Computed values

3C-SiC [F-43m], O on C's site next to a vacancy of Si, 3C polytype, charge +1, spin 3/2, about C3v symmetry, nucleus: Si with 4 C at 1.85 to 1.89 Å, 1.85 Å from the atom with the most spin, mean of 3 alike by DD-PBE0 on HSE06 geometries (remark: a state with opposed spins is lower; not HSE06's ground state; the isotropic part lacks core polarization) -> ²⁹Si isotropic hyperfine coupling constant 10.3 MHz, axial component b of the ²⁹Si hyperfine tensor (A∥ = a + 2b) 0.11 MHz
silicon-I, gallium–tin complex (Ga_Si–Sn_Si), charge 0, spin 1/2, about C3v symmetry, nucleus: Si with 3 Si at 2.34 to 2.35 Å and 1 Sn at 2.53 Å, 2.53 Å from the atom with the most spin, mean of 3 alike by PBEsol on HSE06 geometries (remark: probably depends on the cell's size; the isotropic part lacks core polarization) -> ²⁹Si isotropic hyperfine coupling constant 0.06 MHz, axial component b of the ²⁹Si hyperfine tensor (A∥ = a + 2b) -2.79 MHz
beta-Si3N4 [P63/m], C on Si's site next to C on Si's site, charge -1, spin 1/2, about C1 symmetry, nucleus: Si with 4 N at 1.63 to 1.80 Å, 2.98 Å from the atom with the most spin by HSE06 (remark: this charge is never the stable one; the isotropic part lacks core polarization) -> ²⁹Si isotropic hyperfine coupling constant -46.3 MHz, axial component b of the ²⁹Si hyperfine tensor (A∥ = a + 2b) -2.67 MHz
α-quartz SiO2 [P3221], Ir on Si's site, charge -3, spin 1, about C1 symmetry, nucleus: Si with 3 O at 1.66 to 1.68 Å and 1 Ir at 2.23 Å, 2.23 Å from the atom with the most spin by DD-PBE0 on HSE06 geometries (remark: the ground state is unsure; the isotropic part lacks core polarization) -> ²⁹Si isotropic hyperfine coupling constant 31.4 MHz, axial component b of the ²⁹Si hyperfine tensor (A∥ = a + 2b) -1.20 MHz